Simulation summary

We ran DFT-PBEsol on Sc3CuGaAl2Ge2 in Amm2 and found that its formation energy per atom is -0.67 eV/atom.
We ran DFT-PBEsol on CuAu-type NbIr and found that its formation energy per atom is -0.55 eV/atom.
When Mg5CdIr4Ag2 in I4/mmm, tetragonal is calculated with DFT-r2SCAN, the calculated density is 10.54 g/cm^3, the mean nearest-neighbor separation is 2.696 angstrom, the unit-cell parameter a is 4.538 angstrom, the c lattice constant is 18.64 angstrom, the Mg–neighbour distance averaged over the 14 closest atoms is 2.937 angstrom and the Cd–neighbour distance averaged over the 14 closest atoms is 2.918 angstrom.
When Hf3N in P6322, hexagonal is calculated with DFT (LDA), the density of states within about 0.4 eV of the Fermi energy is 0.567 states/eV per atom.
When Rb4HFBr2 in P2/m, monoclinic is calculated with r2SCAN+D3(BJ), the one-third of the trace of the high-frequency dielectric tensor is 2.432 and the long-wavelength index of refraction (isotropic average) is 1.560.
When HfNb2C in Cmmm, orthorhombic is calculated with MVS, the density of states within about 0.2 eV of the Fermi energy is 0.441 states/eV per atom and the average Fermi velocity is 4.397 10⁵ m/s.
We ran DFT-r2SCAN on FeCo2In2Ga2 in Fmmm, orthorhombic (remark: doubtful) and found that its calculated density is 8.322 g/cm^3, its mean nearest-neighbor separation is 2.570 angstrom, its unit-cell parameter a is 6.092 angstrom, its unit cell dimension b is 8.279 angstrom, its c lattice constant is 8.590 angstrom and its In–neighbour distance averaged over the 6 closest atoms is 2.612 angstrom.
When GaGe5 in P-3m1 is calculated with DFT-PBEsol, the calculated density is 6.469 g/cm^3, the mean nearest-neighbor separation is 2.952 angstrom, the unit-cell parameter a is 2.962 angstrom, the c lattice constant is 14.62 angstrom and the mean distance d_avg of the 12 nearest atoms from the Ge site is 2.973 angstrom.
We ran PET-OMat-S (machine-learned potential) on AgCuSb in F-43m and found that its polycrystalline shear modulus in the Voigt-Reuss-Hill approximation is 22.60 GPa, its Young's modulus E in the Hill approximation is 61.35 GPa, its stiffness matrix element C11 is 96.60 GPa, its stiffness matrix element C12 is 59.04 GPa, its stiffness matrix element C44 is 25.59 GPa and its Poisson's ratio from the Hill-averaged bulk and shear moduli is 0.357.
When Ga2In2AsSb3 in R3m, rhombohedral is calculated with HSE03, the density of states within about 0.2 eV of the Fermi energy is 0.042 states/eV per atom.
When HfZrVN3 in P-6m2, hexagonal is calculated with DFT-r2SCAN, the formation energy per atom is -1.50 eV/atom.
We ran DFT-r2SCAN on Mo2GaC MAX phase ((0001) in-plane biaxial strain of +2%) and found that its lowest zone-center optical phonon frequency (negative if imaginary) is 83.94 cm^-1.